Compound, Symmetry, Theory, Result
VW3Cr2B4, Amm2, r2SCAN, size of the Cr NMR quadrupolar coupling CQ 2.02 MHz; highest ν_NQR(Cr) 1.06 MHz
CuMnO3F, Imma, HSE06, largest absolute integrated magnetization in any Mn atomic sphere 2.56 μ_B
PbTa2V2O11, R-3m, r2SCAN, dE_g/dP 11.9 meV/GPa; calculated band-gap deformation potential dE_g/d ln V -1.25 eV; calculated rate of change of the minimum vertical gap with the natural logarithm of volume -1.29 eV; bulk modulus 105 GPa
Li6Te2S, I4/mmm, r2SCAN, ab-plane effective electron mass 0.40 m0; effective electron mass in the c direction 0.39 m0
CaNi3Si2, C2/m, r2SCAN, Ni 3d orbital occupancy per atom 8.9; band center ε_3d − EF of occupied Ni states -2.25 eV; Si 3p orbital occupancy per atom 3.3; band center ε_3p − EF of occupied Si states -3.68 eV
C3H6BiN9O, P21/c, r2SCAN+rVV10, B/G ratio 2.07; longitudinal sound velocity 3.39 km s⁻¹; shear-wave speed cs 1.84 km s⁻¹; average acoustic velocity 2.05 km s⁻¹; Debye temperature 273 K; lower limit of lattice thermal conductivity 0.79 W/m-K
ZrPd3Ge2, Pmc2_1, r2SCAN, plasma frequency ωp 2.68 eV; Fermi velocity vF (rms) 2.89 ×10⁵ m/s; ρ·λ 21.1 ×10⁻¹⁶ Ω m²; smallest intraband plasma frequency 2.40 eV; largest intraband plasma frequency 3.15 eV; best-axis ρλ 15.7 ×10⁻¹⁶ Ω m²
SrCaCuGeSi2, Fmmm, r2SCAN, shear modulus 51.8 GPa; elastic modulus (E) 123 GPa; Poisson's coefficient ν 0.19; ρ 4.05 g cm⁻³; bulk modulus 64.1 GPa; A^U 0.57
LiRu2B2, P4/mbm, r2SCAN, size of the Ru NMR quadrupolar coupling CQ 23.1 MHz; highest ν_NQR(Ru) 6.43 MHz; principal component of the electric field gradient at the boron site -0.01 ×10²¹ V/m²
La5SbS4, I4/mmm, r2SCAN+rVV10, small-sphere absorption in water over the 400–700 nm range 23 μm²/μm³; small-sphere absorption in water over the 700–1350 nm range 24 μm²/μm³
YSc2AlC, P4/mmm, r2SCAN, mean atomic volume 20.0 Å³ per atom
BaAs3, P2_1/c, r2SCAN+rVV10, hole eff. mass (6° from bc-plane normal) 0.88 m0; effective hole mass parallel to b 1.1 m0; hole eff. mass (6° from c) 1.7 m0
La6O8Se, R-3, r2SCAN, average Bader volume of La 19.7 Å^3; average Bader volume of O 15.9 Å^3; average Bader volume of Se 29.0 Å^3
ScAl3Ge3, R-3, r2SCAN, Sc 3d projected DOS at the Fermi level (states/eV per Sc atom) 0.36; Al 3p projected DOS at the Fermi level (states/eV per Al atom) 0.059; Ge 4s projected DOS at the Fermi level (states/eV per Ge atom) 0.015; Ge 4p projected DOS at the Fermi level (states/eV per Ge atom) 0.093
Li4ScOsO6, C2, r2SCAN, electron density-of-states effective mass 8.4 m0; effective density of states at the conduction band edge at 300 K 6.1e+20 cm^-3; energy distance to the next-lowest conduction band with the same spin orientation 0.01 eV; hole effective mass 5.8 m0; mh* (DOS) 5.2 m0; effective density of states in the valence band at 300 K 2.9e+20 cm^-3
Ba3Ag4Au2, C2/m, r2SCAN, second-order elastic constant C11 62.5 GPa; second-order elastic constant C12 37.2 GPa; second-order elastic constant C13 24.4 GPa; second-order elastic constant C22 78.3 GPa; second-order elastic constant C23 37.1 GPa; second-order elastic constant C33 64.5 GPa
Sc2VMoO6, R3, r2SCAN+U, hole effective mass mh* in the (001) plane 25 m0
Ta3FeN, Cmcm, r2SCAN, principal component of the electric field gradient at the iron site -5.58 ×10²¹ V/m²; EFG asymmetry parameter η at the Fe site 0.82; principal component of the electric field gradient at the nitrogen site 0.83 ×10²¹ V/m²; EFG asymmetry parameter η at the N site 0.82; size of the N NMR quadrupolar coupling CQ 0.412 MHz; highest ν_NQR(N) 0.393 MHz
Mg2HfPt3, P-3m1, r2SCAN, real part of the relative permittivity at 633 nm -11; ε2 at 633 nm 8.0
YTi2Sn, Cmcm, r2SCAN, magnetization 0.047 T; spin polarization at EF 19 %
BaPt(SO4)2, C2/m, r2SCAN, shear modulus 13.9 GPa; elastic modulus (E) 36.5 GPa; Poisson's coefficient ν 0.31; ρ 4.57 g cm⁻³; bulk modulus 21.2 GPa; A^U 10
TaMn3Rh4, P4/mmm, r2SCAN, "lightness in the CIE L*a*b* color space 79; CIE a* 2; CIELAB b* (+ yellow, − blue) 4; C* value in CIELAB color space 5"
CsMo(AsO4)2, P-1, r2SCAN+U shifted to the HSE06 gap, "n(589 nm) for E ⊥ bc 1.72; index of refraction at 589 nm for light polarized 41° from the c-axis 1.96; n (λ = 589 nm, E at 41° to b) 2.04"
Zr6CoZn2, P-62m, r2SCAN, principal component of the electric field gradient at the cobalt site 8.14 ×10²¹ V/m²; EFG asymmetry parameter η at the Co site 0.00; size of the Co NMR quadrupolar coupling CQ 82.7 MHz; highest ν_NQR(Co) 17.7 MHz; principal component of the electric field gradient at the zinc site 6.46 ×10²¹ V/m²; EFG asymmetry parameter η at the Zn site 0.00
K2GdF5, Pnma, r2SCAN, electron density-of-states effective mass 48 m0; effective density of states at the conduction band edge at 300 K 8.3e+21 cm^-3; energy distance to the next-lowest conduction band with the same spin orientation 0.00 eV; mh* (DOS) 28 m0; effective density of states in the valence band at 300 K 3.7e+21 cm^-3; energy separation to the next valence band of the same spin 0.00 eV
Ta2Ru5P, Pbam, r2SCAN, Im ε_inter at ħω = 0.5 eV 63; Im ε_inter at ħω = 0.75 eV 42; Im ε_inter at ħω = 1 eV 27; Im ε_inter at ħω = 1.25 eV 29; Im ε_inter at ħω = 1.5 eV 30; Im ε_inter at ħω = 2 eV 26
EuPtGe3, I4mm, r2SCAN, Ge 4s orbital occupancy per atom 1.4; band center ε_4s − EF of occupied Ge states -8.71 eV; Ge 4p orbital occupancy per atom 2.6; band center ε_4p − EF of occupied Ge states -3.78 eV
KSn2I6, C2/m, r2SCAN+rVV10, "lightness in the CIE L*a*b* color space 46; CIE a* 11; CIELAB b* (+ yellow, − blue) 2; C* value in CIELAB color space 11"
CsAgBiCl6, C2, r2SCAN+rVV10 shifted to the HSE06 gap, calculated absorption threshold measured from the band-gap energy 0.06 eV; absorption threshold for vertical transitions at α = 10 μm⁻¹ 2.67 eV; 589 nm absorption coefficient due to k-conserving transitions 0.56 per μm; limiting efficiency of a 0.5-micrometre-thick solar cell based on the direct absorption spectrum 16.6 %
Zr4GaAsN2, P-6m2, r2SCAN, As 4s orbital occupancy per atom 1.5; band center ε_4s − EF of occupied As states -11.52 eV; As 4p orbital occupancy per atom 3.7; band center ε_4p − EF of occupied As states -3.43 eV; N 2p orbital occupancy per atom 4.1; band center ε_2p − EF of occupied N states -5.31 eV
Rb3K2AgF6, C2/m, r2SCAN, principal component of the electric field gradient at the potassium site 1.72 ×10²¹ V/m²; EFG asymmetry parameter η at the K site 0.01; size of the K NMR quadrupolar coupling CQ 2.51 MHz; highest ν_NQR(K) 1.26 MHz; principal component of the electric field gradient at the silver site 1.76 ×10²¹ V/m²; EFG asymmetry parameter η at the Ag site 0.23
Cs2SiTeS2, C2/m, r2SCAN+rVV10, formation energy -1.17 eV atom⁻¹